HSE06+D3(BJ) gives ordered Sb2Se0.5STe1.5 (Cm) (remark: doubtful: it includes the strain energy of another functional's geometry) an enthalpy of mixing ΔH_mix from the R3m end members Sb4Se3Te3 and Sb4S3Te3 of -1.656 meV atom⁻¹.